Simulation summary

Calculations on NbW₂MoS₈ (niobium tungsten molybdenum sulfide) in Pmm2 with r2SCAN+D3(BJ) yield a first-shell S bond distance (max.) of 2.449 Å.

With HSE06+D3, we obtain for sulfur dioxide (SO₂) in Aea2 (under 2 GPa) a first-shell S bond distance (max.) of 1.423 Å and a volumetric change of -15.59 %.

With HSE06+D3, we obtain for dimorphite (tetraarsenic trisulfide) ((001) in-plane biaxial strain of +1%) a first-shell S bond distance (max.) of 2.235 Å and a (001) out-of-plane strain of -0.984 %.

Calculations on Cu2ZnGeSTe3 in Amm2 with r²SCAN yield a first-shell S bond distance (max.) of 2.439 Å.